ZrTaC₂(100) (#129), 4.8 Å film / MS1 / density of states within about 0.2 eV of the Fermi energy 0.403 states/eV per atom